rev-vdW-DF2 gives the reaction SiH3Cl* → SiH3* + Cl* on Si-terminated IrSi(011) (axes b < a < c) precovered with 8.9 Cl per nm² (cell cross-section 1.57 nm^2) (remark: the layer rearranges into a higher form than its reference, and a lower one may exist) a length of the breaking Si-Cl bond in the transition state of 2.42 angstrom, an imaginary frequency of the transition state (magnitude, rigid slab) of 224 cm^-1, a net QTAIM charge on the adsorbate in the transition state of 0.02 e and a ZPE difference between transition state and initial state of -0.04 eV. rev-vdW-DF2 gives the reaction Si2Cl6* → SiCl2SiCl3* + Cl* on Si-terminated tetragonal MoSi2(112) precovered with 3.2 N(CH3)2 per nm² (1.24 nm² cell) (remark: the barrier may be too low, as DFT didn't follow the whole path) a length of the breaking Si-Cl bond in the transition state of 2.69 angstrom, an imaginary frequency of the transition state (magnitude, rigid slab) of 63 cm^-1, a net QTAIM charge on the adsorbate in the transition state of -0.79 e and a ZPE difference between transition state and initial state of -0.05 eV.